Computed values

compound; symmetry; theory; magnetic moment [μB/atom]
In2UCl6; P21/c; r2SCAN+U; 0.22